We ran r²SCAN on a near-interface V_Si at SiO₂/4H-SiC(11-20) (4-fold C-coordinated site in 4H-SiC, 5.3 Å away from interface 1) (remark: one site in one model; one charge is only metastable; the same calculation in HSE06 missed its lab check) and found that its (-3/-4) charge transition level above the VBM of 4H-SiC is 2.91 eV.

When a C vacancy near the interface of Al2O3 on 4H-SiC(0001) (4.0 Å into the 4H-SiC from interface 1, the Si face, (0001), of 4H-SiC against Al2O3, at a site bonded to 4 Si) is calculated with HSE (remark: one site in one model; this method missed its lab check), the (+2/+1) charge transition level above the VBM of 4H-SiC is 1.51 eV, the ε(+2/+1) relative to the conduction band minimum of 4H-SiC, measured downward is 1.63 eV, the thermodynamic charge-state transition energy (+2/+1) measured from the valence band top of amorphous Al₂O₃ is 3.04 eV, the EC − Et (+2/+1, a-Al₂O₃) is 2.39 eV, the (+1/0) charge transition level above the VBM of 4H-SiC is 1.58 eV and the ε(+1/0) relative to the conduction band minimum of 4H-SiC, measured downward is 1.56 eV.